DFT results

amorphous SiO2 surface with an OH density of 4.1 nm⁻², full inhibitor layer of butylphosphonic acid (bound by BuPO3H2 + OH* → PC4H10O3* + H2O), grafting density 3.4 molecules/nm², 1.45 nm² simulation cell by r2SCAN+rVV10 (remark: one patch of a glass that a learned potential made; the reference surface relaxed to a lower form; the slab has a lower form) → mean d(O-Si) of the bonds to the surface 1.62 Å, mean net Bader charge of the largest adsorbed fragment per molecule -0.83 e, change in surface dipole moment per simulation cell from the uninhibited surface (positive when its positive end faces outward) 0.11 e Å
amorphous Si3N4 surface with 4.3 NH2 nm⁻² and 4.3 NH nm⁻², inhibitor layer of hexafluoroacetylacetone (enol) (bound by Hhfac + NH2* → C5HO2F6* + NH3), grafting density 0.9 molecules/nm², 1.16 nm² simulation cell by r2SCAN+rVV10 (remark: one patch of a glass that a learned potential made; the slab has a lower form) → mean d(O-Si) of the bonds to the surface 1.69 Å, mean net Bader charge of the largest adsorbed fragment per molecule -0.94 e, change in surface dipole moment per simulation cell from the uninhibited surface (positive when its positive end faces outward) -0.36 e Å